Computed values

CdO₄U(010) surface in No. 65, 10.6 Å slab by hybrid DFT (HSE06) → surface formation energy 0.35 J/m2